First-principles data

formula	space group	system	theory	remark	substitution energy [eV]
scheelite-type calcium molybdate	I4_1/a	Ta_{Mo}, site fraction 1/8	DFT-r2SCAN	-	0.00
Ba4Ti3O10	Fmm2	S_{O} (site 2 of 4), site fraction 1/20	DFT-r2SCAN	doubtful	2.02
TiNb3CN3	Pm-3m	Si_{C}, site fraction 1/4	DFT-PBEsol	-	4.14
calcium metagermanate perovskite	Pnma	Na_{Ca}, site fraction 1/8	DFT-r2SCAN	-	5.22
Ru5NiAl6	P4/mmm	Mn_{Ru} (site 3 of 3), site fraction 1/20	r2SCAN+rVV10	-	0.37
BeCdGe2P4	I-4	Cu_{Cd}, site fraction 1/5	MACE-MPA-0 (machine-learned potential)	-	-0.17
BaSrCu	P1	Zn_{Cu} (site 2 of 2), site fraction 1/12	DFT-r2SCAN	doubtful: the cells may be in different spin or electronic states, so their differences needn't come from the stated change	-0.63
Fe3IrSi4	R3	Ge_{Si} (next to 6 Fe, 1 Ir and 6 Si), site fraction 1/16	optB86b-vdW	doubtful: it includes the strain energy of another functional's geometry	0.96